Simulation summary

a-InZnO (In:Zn = 1:5), Zn atom (bonded to 5 O at 2.02 to 2.27 Å), quenched structure 5, no defects; LAK on r2SCAN geometries (remark: such values missed their lab check; a learned potential made the glass); ⁶⁷Zn quadrupole coupling C_Q (eQV_zz/h) -15.0 MHz
addition MoO2(acac)2(g) + NH3(g) → Mo(NH2O)(acac)2(OH)(g), acac: acetylacetonate; ωB97X-D3(BJ); ΔrS(298 K, 1 bar) -137.8 J/(mol K); change in zero-point energy on reaction 12.3 kJ mol⁻¹
cleavage of the Ga–N bond by aqueous HF2⁻ in the Ga(OH)F(H2O)-NHGa(OH)2(H2O) cluster model of GaN, alternative path (not the lowest found) with the incoming ligand adding to the metal first, 3 extra explicit waters, 1 M etchant; ωB97M-V/C-PCM//B3LYP-D4 (remark: this method missed its lab check; the metal has fewer neighbors than in many solids, so may react far more easily than its film; the metal may hold too few waters; ωB97M-V's barriers on metals are below measured ones; forms with a further bridge, which can be much lower, were left out); Gibbs energy of activation at 25 °C taken as the largest increase from the reactants or any preceding minimum 69.6 kJ mol⁻¹
nickel monoaluminide (Pm-3m, No. 221), Mn_Al, structure type: CsCl, supercell size: 108 sites; DFT (r2SCAN) (remark: the lone C has another site of nearly the same energy); partial charge on manganese from Bader analysis 0.59 e; shortest Mn-Ni interatomic distance 2.51 Å; offset Δr(Mn) from the lattice site 0.00 Å; Mn coordination number (CN) 14; relaxation volume 1.1 Å³; isotropic part of the elastic dipole tensor 1.2 eV